1. tetragonal Ti$_{3}$Mo$_{2}$Pt intermetallic in P4/mmm, tetragonal: HSE06 hybrid DFT (remark: doubtful: it includes the strain energy of another functional's geometry) E$_{form}$ -0.4 eV per atom
2. Cu2HgSiS3Se in Cm, (010) surface, 3.9 Å film: HSE06+BSE lowest direct exciton binding energy 1.480 eV, photon energy of the first optically allowed exciton resonance 1.525 eV
3. Y6PdBi2 in P-62m: DFT (PBEsol) (remark: without LO-TO splitting) highest-frequency Γ mode without LO–TO splitting 164 1/cm
4. tetragonal ordered GaAs$_{0.8}$Sb$_{0.2}$ in I$\bar{4}$, tetragonal, (100) face, 9.1 Å film: DFT (PBEsol) ionisation energy 4.6 eV
5. VNbO4 in C2/c: AM05 maximum site-projected spin moment 1.629 μ_B
6. Au in Fm-3m, Zr substituting for Au, 1 in 27: r2SCAN+SOC (remark: doubtful) substitutional energy -1.6 eV
7. VSe$_{2}$ (vanadium selenide), two-dimensional structure: HSE06 hybrid DFT electron affinity χ 5.0 eV
8. cubic Mn$_{2}$CoGa intermetallic in F$\bar{4}$3m, cubic, magnesium-for-gallium substitution, 1 in 8: PBEsol+DMFT maximum long-time d-shell magnetic moment in the paramagnetic phase 3.258 μ_B, largest instantaneous d-shell magnetic moment 3.486 μ_B
9. orthorhombic CsNpAgS$_{3}$ (cesium neptunium silver sulfide) in Cmcm, orthorhombic, neutral silver monovacancy, 36-atom cell: DFT (PBEsol) D(E) averaged from about 0.4 eV below to about 0.4 eV above E$_{F}$ 1.003 states/eV per atom, near-E$_{F}$ spin polarization 100 %, M$_{tot}$ per cell 17 μ_B, maximum site-projected spin moment 2.919 μ_B
10. triclinic BaPtBi$_{3}$ intermetallic in P1, triclinic, lanthanum-for-barium substitution, 1 in 6: r2SCAN meta-GGA substitutional energy 0.2 eV
11. monoclinic Au$_{2}$Ag$_{3}$ intermetallic in C2/m, monoclinic, (001) face, 13.6 Å film: r2SCAN meta-GGA γ$_{surf}$ 1.1 J m-2
12. PtNi5 in P4/mmm, (110) surface, 3.6 Å film: r2SCAN meta-GGA γ$_{surf}$ 2.3 J m-2
13. Cr3Si-type GeV$_{3}$, lithium-for-germanium substitution, 1 in 8: DFT (PBEsol) substitutional energy 3.7 eV
14. triclinic Mg$_{5}$Rh$_{4}$Ga$_{2}$ intermetallic in P$\bar{1}$, triclinic: r2SCAN meta-GGA unit-cell parameter a 3.004 Å, lattice constant b 7.940 Å, length of lattice vector c 8.467 Å, density 6.311 g/cm³, mean nearest-neighbour (NN) spacing 2.569 Å, minimum nearest-neighbour distance 2.478 Å
15. Na2ZnPH in P21/m, (100) surface, 17.9 Å film: r2SCAN meta-GGA electron affinity χ 0.8 eV
16. tetragonal Sr$_{2}$MgIn$_{7}$ intermetallic in P$\bar{4}$m2, tetragonal, neutral carbon at an interstitial site, 30-atom cell: r2SCAN+SOC D(E) averaged from about 0.4 eV below to about 0.4 eV above E$_{F}$ 0.302 states/eV per atom